Computed values

| Formula | Symmetry | Functional | net magnetization [μB per atom] |
|---|---|---|---|
| Cu$_5$Re$_2$O$_{10}$ (copper rhenium oxide) | P$\bar{1}$, No. 2 | r2SCAN | 0.06 |
| Mn$_2$CoAs$_3$ (manganese cobalt arsenide) | P6$_3$/mmc, No. 194 | r2SCAN | 1.36 |